Simulation summary

At the r2SCAN+rVV10 level, the reaction SiH4(g) → SiH3* + H* (dissociative adsorption; SiH3 goes to the Sb atom and H to the Al atom) at two bonded surface atoms (bare Al and bare Sb) on bare AlSb(110) (periodic surface cell, 1.61 nm²) shows a TS distance between the Si and Sb atoms that become bonded of 2.76 Å, a TS distance between the H and Al atoms that become bonded of 1.63 Å, a TS bond length of the Si–H bond that is cleaved of 1.87 Å and a lower bound on the imaginary mode frequency at the first-order saddle point of 123 1/cm.